First-principles data

ordered Sn0.125Si0.375Ge0.5 in Amm2, No. 38, -2.4% (010) biaxial strain; DFT-PBE; strain-induced change in total energy: 12.86 meV per atom; average in-plane stress (σ_xx + σ_yy)/2 (tensile > 0): -3.624 GPa
hunchunite (Au2Pb), +2.4% (110) biaxial strain; EAM (force field); strain-induced change in total energy: 8.246 meV per atom; average in-plane stress (σ_xx + σ_yy)/2 (tensile > 0): 2.556 GPa
InCu7O4 in C2/m, No. 12, -3% (100) biaxial strain, out-of-plane dimension fixed; DFT-PBEsol (remark: doubtful); strain-induced change in total energy: 17.56 meV per atom
ordered NbSTe0.5Se0.5 in R3m, No. 160, -1.5% (0001) biaxial strain; PBE+D3(BJ) (remark: doubtful); strain-induced change in total energy: 7.058 meV per atom
MgZn5O6 in P3m1, No. 156, -1% (0001) biaxial strain; CHGNet 0.3.0+D3(BJ) (machine-learned potential); strain-induced change in total energy: 1.347 meV per atom; average in-plane stress (σ_xx + σ_yy)/2 (tensile > 0): -1.754 GPa
Ge3Si in P-6m2, +2% uniaxial strain along [0001]; PET-OMAD-S (machine-learned potential); strain-induced change in total energy: 3.643 meV per atom; uniaxial stress (+ tensile, − compressive): 2.590 GPa
LaB2C2 in P4/mbm, No. 127, +1% (001) biaxial strain; PET-OMat-S (machine-learned potential); strain-induced change in total energy: 3.928 meV per atom; average in-plane stress (σ_xx + σ_yy)/2 (tensile > 0): 5.310 GPa
HfRhGe in P-62m, No. 189, -1.5% (10-10) biaxial strain; PET-OMat-S (machine-learned potential); strain-induced change in total energy: 6.046 meV per atom; average in-plane stress (σ_xx + σ_yy)/2 (tensile > 0): -4.114 GPa
zinc metastannate in C2/m, No. 12, uniaxial strain ε = +1% along [010]; DFT-PBEsol; strain-induced change in total energy: 0.780 meV per atom; uniaxial stress (+ tensile, − compressive): 2.170 GPa
Pb3CdSeTe3 in Pmmm, No. 47, -3.6% [010] uniaxial strain, lateral dimensions fixed; PET-OMat-S (machine-learned potential); strain-induced change in total energy: 13.57 meV per atom; uniaxial stress (+ tensile, − compressive): -4.043 GPa
PbSnSe2 in R-3m, No. 166, uniaxial strain ε = +2.4% along [11-20]; DFT-r2SCAN; strain-induced change in total energy: 3.041 meV per atom; uniaxial stress (+ tensile, − compressive): 1.426 GPa
MoSSe, nanosheet, +2% in-plane biaxial strain; DFT (LDA); strain-induced change in total energy: 11.63 meV per atom; mean in-plane 2D stress (positive = tensile): 3.042 N/m
SiTi in Fm-3m, No. 225, -1.5% (001) biaxial strain; PET-MAD-S 1.6 (machine-learned potential); strain-induced change in total energy: 7.435 meV per atom; average in-plane stress (σ_xx + σ_yy)/2 (tensile > 0): -5.171 GPa
3R-copper indium oxide, +1% (0001) biaxial strain; DFT-PBE; strain-induced change in total energy: 0.890 meV per atom
Ta2WMo2 in C2/m, No. 12, +1.5% (001) biaxial strain, out-of-plane dimension fixed; EAM (force field); strain-induced change in total energy: 12.50 meV per atom; average in-plane stress (σ_xx + σ_yy)/2 (tensile > 0): 7.791 GPa
ordered ZnS0.6Se0.2Te0.2 in Imm2, No. 44, -0.5% (001) biaxial strain; DFT-r2SCAN; strain-induced change in total energy: 0.338 meV per atom; average in-plane stress (σ_xx + σ_yy)/2 (tensile > 0): -0.454 GPa
Ge2Sb2Te5 in Cm, +3% biaxial strain in the (001) plane, other dimensions held; rev-vdW-DF2 (remark: doubtful); strain-induced change in total energy: 15.28 meV per atom
KCdSb in P4/nmm, No. 129, -3% (001) biaxial strain; DFT-PBEsol; strain-induced change in total energy: 10.75 meV per atom; average in-plane stress (σ_xx + σ_yy)/2 (tensile > 0): -1.748 GPa
TiVCo2Si2 in Pmn21, No. 31, -0.75% (001) biaxial strain; PET-MAD-S 1.6 (machine-learned potential); strain-induced change in total energy: 1.427 meV per atom; average in-plane stress (σ_xx + σ_yy)/2 (tensile > 0): -2.511 GPa
MgZn2O3 in P63mc, No. 186, +1% (10-10) biaxial strain; rigid-ion Morse (force field); strain-induced change in total energy: 1.030 meV per atom; average in-plane stress (σ_xx + σ_yy)/2 (tensile > 0): 1.429 GPa
ZnSiN2 in P3m1, -1.6% uniaxial strain along [1-100]; PET-OMAD-S (machine-learned potential); strain-induced change in total energy: 2.265 meV per atom; uniaxial stress (+ tensile, − compressive): -4.105 GPa
Hf4S3Te3Se2, sheet, -2% biaxial strain in its plane; PET-MAD-S 1.6 (machine-learned potential); strain-induced change in total energy: 7.874 meV per atom; mean in-plane 2D stress (positive = tensile): -1.581 N/m
FePtNi6 in Pmm2, No. 25, +1.5% (001) biaxial strain; EAM (force field); strain-induced change in total energy: 4.154 meV per atom; average in-plane stress (σ_xx + σ_yy)/2 (tensile > 0): 3.884 GPa
ordered In0.6Ga0.4As0.2Sb0.8 in R3m, No. 160, -0.8% (0001) biaxial strain; MACE-MPA-0 (machine-learned potential); strain-induced change in total energy: 1.229 meV per atom; average in-plane stress (σ_xx + σ_yy)/2 (tensile > 0): -0.762 GPa
MoSiC2 in P3m1, No. 156, +2.4% (0001) biaxial strain; PET-OMat-S (machine-learned potential); strain-induced change in total energy: 12.97 meV per atom; average in-plane stress (σ_xx + σ_yy)/2 (tensile > 0): 6.562 GPa
In2NSb in Cm, No. 8, uniaxial strain ε = -2.4% along [100]; DFT-PBEsol; strain-induced change in total energy: 3.823 meV per atom; uniaxial stress (+ tensile, − compressive): -1.999 GPa
WCrGe2Si2 in Amm2, No. 38, +3% (001) biaxial strain, out-of-plane dimension fixed; DFT-PBE; strain-induced change in total energy: 31.02 meV per atom; average in-plane stress (σ_xx + σ_yy)/2 (tensile > 0): 11.28 GPa
Ga3PAsSb in Imm2, +1% biaxial strain in the (001) plane; DFT-PBEsol; strain-induced change in total energy: 1.440 meV per atom; average in-plane stress (σ_xx + σ_yy)/2 (tensile > 0): 1.050 GPa
ZrTi2N3 in Immm, +1% biaxial strain in the (010) plane; PET-OMat-S (machine-learned potential); strain-induced change in total energy: 3.234 meV per atom; average in-plane stress (σ_xx + σ_yy)/2 (tensile > 0): 4.795 GPa
Ta5Nb in P2/m, +2.4% uniaxial strain along [001]; revPBE (remark: doubtful: it includes the strain energy of another functional's geometry); strain-induced change in total energy: -2.452 meV per atom
CoNiSi4 in R-3m, No. 166, +4.5% [0001] uniaxial strain, lateral dimensions fixed; GFN1-xTB (tight binding); strain-induced change in total energy: 13.58 meV per atom; uniaxial stress (+ tensile, − compressive): 5.850 GPa
orthorhombic barium titanate, +2.4% (100) biaxial strain, out-of-plane dimension fixed; rigid-ion Morse (force field) (remark: doubtful); strain-induced change in total energy: 15.20 meV per atom; average in-plane stress (σ_xx + σ_yy)/2 (tensile > 0): 7.410 GPa